DFT results

## rhombohedral Ag3As2K3 in #166
HSE results
formation energy per atom: -0.4 eV atom⁻¹

## SbAs3Se6 in P21/m
r2SCAN+rVV10 results
hydrogenic donor binding energy: 1.7 meV
aB* of a hydrogen-like donor: 77.8 Å
static dielectric constant for point-charge screening: 56.8

## (110) cubic CNb3Ni3 surface in #227, slab: large
RPBE results
RPBE adsorption energy of H: -0.804 eV

## tetragonal Ga2LaNiRh in #129
r²SCAN results
net spin moment: 0.0 μB per atom

## (210) B2 OsTi surface
r²SCAN results
work function φ: 4.1 eV

## orthorhombic CGaZr3 in #63
GGA-PBEsol results
formation energy per atom: -0.7 eV atom⁻¹

## Ti4GaC2 in P63/mmc
r²SCAN results
E_surf for the lowest-energy termination of the most easily formed face: 2.06 J/m²
work function Φ for the most stable facet and termination: 4.74 eV

## high-temperature clinoenstatite (MgSiO3) in C2/c
r²SCAN results
net spin moment: 0.0 μB per atom

## (010) orthorhombic Cu3La3Pd surface in #63
r²SCAN results
surface energy γ: 1.0 J/m²

## Sc5Bi4Te in I4/m, (001) surface
r²SCAN results
r2SCAN-calculated energy of nondissociative adsorption of H2: -0.19 eV

## (310) tetragonal O4RuTa surface in #109
r²SCAN results
surface energy γ: 1.6 J/m²

## orthorhombic VW in #65
r²SCAN results
formation energy per atom: -0.1 eV atom⁻¹

## triclinic CuLa2O16TlW4 in #1
HSE results
net spin moment: 0.0 μB per atom

## tetragonal Al4Ni3Rh in #123
r²SCAN results
theoretical density: 6.62 g/cm^3
energy above the lowest-energy combination of other phases: 12 meV per atom
cohesive energy: 5.01 eV atom⁻¹
density of states at the Fermi level: 0.33 per eV per atom

## PdSbSe in P213, (100) surface
r²SCAN results
E_ads(H) from r2SCAN: 0.11 eV
OOH adsorption energy (r2SCAN): 3.773 eV
r2SCAN adsorption energy of H relative to that of OOH: -3.67 eV

## tetragonal O5Ti4 in #87
GGA-PBEsol results
net spin moment: 0.0 μB per atom

## Hg(OH)F in P212121
r2SCAN+rVV10 results
G: 13 GPa
Young modulus: 35 GPa

## GdWO4Cl in C2/m
r2SCAN+U results
remark: the magnetic order is undecided
net spin moment: 0.0 μB per atom

## SrAl2SiO3N2 in P212121, (001) surface
r²SCAN results
ionization energy: 4.6 eV

## (221) tetragonal Al2AuZr surface in #123
r²SCAN results
surface energy γ: 1.6 J/m²

## Sr3Al2P4 in C2/c
r2SCAN+rVV10 results
formation energy per atom: -1.2 eV atom⁻¹

## orthorhombic InS3Sc in #36
DD-r2SCANH with spin-orbit coupling results
energy by which the lowest direct gap exceeds the band gap with the DD-r2SCANH functional: 0.11 eV

## Nb2O2(Se2O5)(SeO3)2 in Pc, (011) surface
r2SCAN+rVV10 results
surface energy γ: 0.6 J/m²

## cubic double perovskite Ba2MgO6Os
a learned potential, on slabs that it relaxed and DFT didn't results
weighted surface energy ⟨γ⟩ from the Wulff construction (slabs optimised with an ML potential, not with DFT): 1.234 J/m²
area fraction of the dominant facet family in the Wulff shape (MLIP-relaxed slabs, no DFT relaxation): 55 %
Wulff shape flatness (MLIP-relaxed slabs, no DFT relaxation): 1
equilibrium crystal shape (ECS) elongation from MLFF-relaxed slabs without DFT relaxation: 1
Wulff particle sphericity Ψ (surface slabs relaxed by a machine-learning force field, not DFT): 0.96